Calculated properties

transition-state theory on HSE06-D3(BJ)//r2SCAN+rVV10 run on amorphous SiO2 with 4.1 OH/nm², reaction [C2H2N3]* + HfCp(NMe2)3 → NMe2* + [C2H2N3]Hf(C5H5)(NMe2)2 (HfCp(NMe2)3 = (cyclopentadienyl)tris(dimethylamido)hafnium) at a full inhibitor layer of 1,2,4-triazole (bound by triazole + OH* → C2H2N3* + H2O; 3.4 per nm²), less one molecule per cell,, 1.45 nm² cell, gas at 10 Pa (remark: not checked against measurements; a higher saddle may lie on the way; an unconfirmed saddle; one patch of a glass that a learned potential made; the by-product is still bonded; the slab has a lower form; with estimated vibrations) finished: log₁₀ of the net reaction rate per surface site (s⁻¹) at 150 °C, side reactions ignored = -2.1, log₁₀ of the net reaction rate per surface site (s⁻¹) at 250 °C, side reactions ignored = -2.5, log₁₀ of the net reaction rate per surface site (s⁻¹) at 350 °C, side reactions ignored = -2.7
DFT-r2SCAN run on a-InGaZnO4 at a low density of 5.53 g/cm³, Zn atom (bonded to 4 O; 3.46 Å from the defect) at an O vacancy holding one H (charge +1; as H on metal; the missing O was bonded to 2 In and 1 Zn; nearest metals In at 1.9 Å, In at 2.0 Å, In at 3.2 Å, Zn at 3.4 Å and In at 3.4 Å) (remark: not checked against measurements; a learned potential made the glass; includes a lasting rearrangement of the glass; without the cell's charged background, about 0.2 eV higher per unit of positive charge; with the core hole its sign may differ) finished: ΔEB(Zn 1s, initial state) with respect to the pristine-film Zn average = 0.64 eV, initial-state chemical shift of the Zn 1s XPS binding energy from the same atom's defect-free value = 0.59 eV
r2SCAN+rVV10//rev-vdW-DF2 run on *C2H5 → *C2H4 + *H over Ru(10-11) (remark: the same calculation in rev-vdW-DF2 missed its lab check) finished: activation energy from the adsorbed reactant = 0.21 eV
r2SCAN molecular dynamics run on HfO2, O PKA, monoclinic baddeleyite structure, axes a < b < c, β = 99°, bonded to 4 Hf, 192-atom cell at 0 K, kicked about 3° off [-100], 43° from pointing at a bonded neighbour, on a line that passes 1.2 Å from the O atom 2.2 Å ahead, one trajectory after a recoil of 20.6 eV (remark: may be off, as a trajectory didn't conserve energy well) finished: potential energy relative to the perfect crystal at 27.9 fs = 11.53 eV, potential energy relative to the perfect crystal at 43.04 fs = 13.75 eV, potential energy relative to the perfect crystal at 62.96 fs = 14.48 eV, potential energy relative to the perfect crystal at 92.31 fs = 12.37 eV, potential energy relative to the perfect crystal at 140.56 fs = 13.31 eV, potential energy relative to the perfect crystal at 208.06 fs = 12.01 eV